a regular Si-Si bond near the SiO2/strained-Si0.5Ge0.5(001) interface (lattice-matched in plane to Si) (1.6 Å into the Si0.5Ge0.5 from interface 1, at a site bonded to 1 Ge + 1 O + 2 Si) was studied in hybrid DFT (HSE06) (remark: one site in one model; shallow levels aren't counted), where its charge state with the lowest formation energy at every Fermi level in the Si0.5Ge0.5 gap equals 0.00 e. Within HISS, an O vacancy near the interface of HfO2/SiO2 on Si0.5Ge0.5(001) strained to Si (2.2 Å into the amorphous SiO2 from interface 1, the upper (001) face of Si0.5Ge0.5 against SiO2, at a site bonded to 2 Si) (remark: one site in one model; shallow levels aren't counted) is found to have a charge state with the lowest formation energy at every Fermi level in the Si0.5Ge0.5 gap of 0.00 e.